compound & symmetry & system & functional & remark & result \\
\hline
tetragonal AgZnAsS4 & I-4 & - & HSE06 & - & calculated band gap 2.61 eV \\
triclinic CsSiS3 & P-1 & +1.5% [100] uniaxial strain, lateral dimensions fixed & WC & - & calculated minimum direct band gap 2.440 eV \\
triclinic BaAg2HfSe3S & P1 & - & HSE06 & doubtful: it includes the strain energy of another functional's geometry & ΔE_f -1.19 eV atom⁻¹ \\
L10 VIr & P4/mmm & under +1.8% shear between [110] and [001] & PBEsol & - & lowest optical phonon frequency at Γ (imaginary shown as negative) 176.7 cm^-1 \\